According to DFT (r2SCAN), Sc7VB16 in No. 191 has a ρ_calc of 3.84 g/cm³, an energy relative to competing phases of 8 meV per atom, a cohesive energy per atom of 6.37 eV atom⁻¹ and a DOS at the Fermi level of 0.26 per eV per atom. At the DFT (r2SCAN) level, Ni7ZnP2 in No. 139 shows an incompressibility of 199 GPa. At the r2SCAN+rVV10 level, Ca3ZnMnO6 in No. 167 shows an atomic volume of 11.4 Å³/atom. At the DFT (r2SCAN) level, V12Ga3C8 in P63/mcm shows a ρ_calc of 6.16 g/cm³, a cohesive energy per atom of 6.09 eV atom⁻¹ and a DOS at the Fermi level of 0.492 per eV per atom. At the DFT (r2SCAN) level, Ti2TaMo2 in R-3m (remark: the magnetic order is undecided) shows a magnetization M of 0.06 μ_B/atom. At the DFT (r2SCAN) level, a (116)-oriented surface of CaSb2Se2F4 in No. 139 (remark: perhaps lowered by a distortion) shows a γ_surf of 0.19 J/m^2. At the DFT (r2SCAN) level, ordered GeTe0.5Se0.5 in No. 6 shows a calculated bandgap energy of 0.10 eV. According to r2SCAN+rVV10, the B_i defect in HgBiAs in No. 156 has an interstitial boron binding energy of -1.56 eV, an excess volume of the cell with one added B atom over the pristine cell of 13.1 Å3 and a change in total magnetic moment of the cell on adding one B atom of 0.00 Bohr magnetons.